We ran GGA-PBE on Zr2HfCN2 [P3m1] (on the lattice of Ti2HfCN2) and found that its nearest-neighbor distance averaged over all atoms is 2.186 Å and its average nearest-neighbor distance at the 6-coordinate Zr site is 2.199 Å. We ran GGA-PBEsol on LuScO3 [P3m1] and found that its cell volume per atom is 11.5 Å³ per atom. We ran GGA-PBE on ordered In₀.₆Ga₀.₄P₀.₂Sb₀.₈ [R3m] and found that its formation energy is -0.13 eV atom⁻¹. When a 2D form of ordered W₀.₅Mo₀.₅O₃ is calculated with HSE06@PBE (remark: doubtful), the E_vac − E_VBM is 9.89 eV.